With DFT (PBE), we obtain for titanium orthosilicate(010) surface [Cmmm] (6.2 Å thick) an ionization potential (IP) of 7.70 eV.
With DFT (LDA), we obtain for a two-dimensional structure of lead bromide [Cmce] (1L) an ionization potential (IP) of 6.93 eV.